First-principles data

crystal, case, functional, remark, Fermi level above the 4H-SiC VBM at which charge states 0 and -1 have equal formation energy [eV]
normal C–C bond with one extra Cl close to the SiO2/4H-SiC interface on the polar faces (model 4), "4H-SiC(0001) Si-face/SiO2, interface no. 1, 1.1 Å on the semiconductor side", HISS, one site in one model; a metastable level in HSE06; the passivant doesn't stay bonded at the defect; the defect moves or rebonds away from this site; its depth differs with its charge; the same calculation in HSE06 missed its lab check, 1.78